formula & symmetry & system & method & bulk modulus K [GPa] \\
\hline
LiRh6P4 & P-6m2 & - & r2SCAN & 216 \\
CsFeO$_{2}$ & Fd$\bar{3}$m & - & r2SCAN & 82 \\
LaRh2Si2 & I4/mmm & - & r2SCAN & 131 \\
Y$_{2}$CH$_{2}$ & P$\bar{3}$m1 & - & r2SCAN & 99 \\
B$_{6}$Mg$_{4}$O$_{5}$V$_{4}$ & R$\bar{3}$m & - & PBE & 207 \\
InNiTh & P$\bar{6}$2m & - & r2SCAN & 103 \\
CdV2O5Cl2 & C2/m & - & r²SCAN+rVV10 & 60 \\
Ta$_{4}$Ti & I4/m & - & r2SCAN & 179 \\
AlMgMnO$_{4}$ & Imma & - & r²SCAN+U & 176 \\
B$_{2}$Ba$_{2}$IrPt$_{2}$ & C2/m & - & r2SCAN & 125 \\
Ru$_{4}$SiTaTi$_{2}$ & P4/mmm & - & r2SCAN & 256 \\
CuS$_{2}$Y & Pnma & - & r²SCAN+rVV10 & 80 \\
Gd$_{2}$InPd$_{4}$Sn & P4/mmm & - & PBE & 102 \\
EuYON & P4/nmm & - & r2SCAN & 131 \\
Sc4Hf3O12 & P-1 & - & r2SCAN & 196 \\
Co$_{2}$CrS$_{6}$ & Pnnm & - & PBE & 118 \\
Ba$_{2}$Cu$_{2}$P$_{4}$W & P4$_{2}$/nnm & - & r2SCAN & 63 \\
F$_{6}$NaP & P6$_{3}$/m & - & r2SCAN & 14 \\
Ga$_{3}$NbNi$_{4}$ & Im$\bar{3}$m & - & PBE & 162 \\
EuIr$_{4}$Si$_{3}$ & P4/mmm & - & PBE & 170 \\
LuNi$_{2}$ScSn & Pmmn & - & r2SCAN & 110 \\
orthorhombic perovskite F$_{3}$HgK & - & - & r²SCAN+rVV10 & 55 \\
Au$_{2}$HgSiTe$_{4}$ & I222 & - & r²SCAN+rVV10 & 23 \\
NaLi2NbO4 & Pc & no spin & r2SCAN & 55 \\